Relaxed structures from a DFT study of these cases:
- bulk polar (Pca21) HfO2; stress-free
- bulk fcc Au; stress-free
- a shorted capacitor of polar (Pca21) HfO2 (111) between Au(111) electrodes; 6 cation planes thick, fcc Au strained to fit the film, abrupt single-domain model

They can include metastable forms, forms that only their symmetry keeps from distorting, and reference structures, such as a clean host or a free molecule. Many lattices were held, and may come from another functional. Learned potentials proposed many of the starting structures, and made any amorphous part.

A periodic stack of film and electrode (35 Au, 24 Hf and 48 O atoms), relaxed in r2SCAN+rVV10 with its third lattice vector free:
107
Lattice="-3.4706 6.1986 0 -7.2375 0 0 -1.688 -2.8787 32.7859" pbc="T T T"
Hf -8.804 3.057 0.044
O -3.31 1.79 0.495
O -6.841 2.764 0.922
O -8.864 5.154 0.903
O -0.483 0.185 1.684
O -4.497 3.474 1.954
O -6.704 6 2.083
O -8.984 3.017 2.229
Hf -3.401 1.821 2.72
O -5.352 0.958 2.778
Hf -7.139 1.911 2.799
Hf -8.526 5.047 2.944
Hf -5.026 5.129 3.027
O -6.805 3.892 3.472
O -1.611 1.017 3.768
O -10.333 4.852 3.852
O -3.958 2.317 4.625
O -7.942 5.605 4.919
O -6.699 1.911 5.028
O -5.213 5.118 5.165
O -8.825 3.073 5.676
Hf -6.88 3.925 5.673
Hf -1.279 0.971 5.849
Hf -3.386 4.002 5.769
Hf -5.021 1.046 5.956
O -6.816 -0.203 6.4
O -5.09 3.139 6.723
O -3.076 0.781 6.793
O -7.44 4.43 7.571
O -7.931 1.529 7.837
O -10.167 4.015 7.958
O -5.209 1.028 8.099
Hf -6.88 -0.16 8.596
O -5.056 5.184 8.621
Hf -3.386 -0.084 8.705
Hf -4.747 3.074 8.792
Hf -8.491 3.154 8.905
O -3.042 1.906 9.336
O -6.545 2.899 9.737
O -8.569 5.247 9.666
O -7.448 0.353 10.498
O -4.172 3.636 10.767
O -2.931 -0.08 10.907
O -8.67 3.139 11.047
O -5.055 1.082 11.535
Hf -3.116 1.96 11.548
Hf -6.846 2.014 11.637
Hf -4.749 -1.003 11.744
Hf -1.248 -0.931 11.819
O -6.511 4.013 12.309
O -8.552 1.171 12.614
O -10.025 4.989 12.649
O -3.677 2.47 13.402
O -4.199 -0.475 13.754
O -6.395 2.029 13.804
O -1.463 -0.926 13.939
Hf -6.546 4.012 14.421
O -8.5 3.261 14.589
Hf -10.345 4.189 14.563
Hf -8.235 1.094 14.654
Hf -4.701 1.169 14.846
O -6.573 -0.049 15.209
O -4.801 3.291 15.428
O -2.789 0.989 15.496
Au -7.08 2.69 17.351
Au -9.043 4.555 17.515
Au -4.409 3.746 17.727
Au -5.067 0.982 17.86
Au -9.598 1.835 17.901
Au -3.059 -0.873 18.395
Au -7.631 0.141 18.802
Au -5.824 2.923 19.973
Au -10.168 3.92 20.075
Au -3.542 1.174 20.331
Au -4.173 -1.494 21.041
Au -6.164 0.362 21.206
Au -8.768 -0.719 21.431
Au -8.366 2.071 21.409
Au -5.865 2.786 22.713
Au -10.407 3.693 22.822
Au -3.749 0.857 23
Au -4.392 -1.768 23.826
Au -6.418 0.126 23.961
Au -8.979 -1.005 24.246
Au -8.657 1.801 24.242
Au -6.107 2.534 25.485
Au -10.644 3.449 25.627
Au -3.982 0.622 25.718
Au -4.62 -1.993 26.56
Au -6.643 -0.076 26.679
Au -9.203 -1.244 27
Au -8.923 1.581 26.956
Au -6.472 2.261 28.377
Au -4.354 0.387 28.539
Au -11.025 3.136 28.524
Au -4.995 -2.195 29.342
Au -6.979 -0.368 29.457
Au -2.344 -1.462 29.638
Au -9.108 1.353 29.554
O -9.438 1.458 31.63
O -2.714 -1.507 31.821
O -4.943 1.132 32.017
O -7.12 -1.883 32.091
O -7.09 2.204 32.571
Hf -5.11 3.125 32.579
Hf -6.686 0.135 32.771
Hf -8.927 3.11 32.752
